Cs₂S₂O₇ in C2/c
functional: r2SCAN
size of the S NMR quadrupolar coupling C_Q: 13.2 MHz
highest nuclear quadrupole resonance frequency of sulfur: 6.61 MHz

LaTa2Fe9 in R-3m
functional: r2SCAN
magnitude of the spin contribution to the lanthanum magnetic moment in the presence of SOC: 0.26 μB
magnitude of the spin contribution to the tantalum magnetic moment in the presence of SOC: 0.68 μB
total spin magnetic moment with spin-orbit coupling: 18.76 μB per formula unit

La₃Cu₄Au₂ in C2/m
functional: r2SCAN
stiffness coefficient c44: 18.7 GPa
stiffness coefficient c55: 24.2 GPa
stiffness coefficient c66: 18.2 GPa
stiffness coefficient c15: -8.3 GPa
stiffness coefficient c25: -18.1 GPa
stiffness coefficient c35: -8.5 GPa

TiAsS in Immm
functional: r2SCAN
average volume per atom: 17 A^3/atom